Simulation summary

Formula, Symmetry, System, Theory, Result
BaLaSi2, P21/m, -, mBEEF, density of states within about 0.4 eV of the Fermi level 0.649 states/eV per atom
VRh3, P63/mmc, "neutral N interstitial, 24-atom cell", rev-vdW-DF2, density of states within about 0.4 eV of the Fermi level 0.761 states/eV per atom
Mn2Fe3Ga3, Pmmm, "neutral C interstitial, 32-atom cell", r²SCAN, density of states within about 0.4 eV of the Fermi level 0.551 states/eV per atom; spin polarisation near the Fermi level -24.97 %; largest spin moment on one atom 3.247 μB
BaCaPt2Ga2, P-3m1, "substitutional Hf impurity at the Ca site, 1/4 substitution", HSE, density of states within about 0.4 eV of the Fermi level 0.502 states/eV per atom
NbWS2Se2, P3m1, "neutral Se vacancy (site 4 of 4), 48-site supercell", optB88-vdW, density of states within about 0.4 eV of the Fermi level 0.335 states/eV per atom
La3ScSn12, P4/mmm, "neutral Sn vacancy (site 3 of 5), 32-atom cell", AM05, density of states within about 0.4 eV of the Fermi level 0.555 states/eV per atom
MoSi2C3, P63mc, "substitutional P impurity at the C site (next to 3 Mo and 1 Si), 1/24 substitution", HSE, density of states within about 0.4 eV of the Fermi level 0.221 states/eV per atom
Ca2In8Sn, Cmmm, "substitutional Hf impurity at the Ca site, 1/6 substitution", r²SCAN, density of states within about 0.4 eV of the Fermi level 0.461 states/eV per atom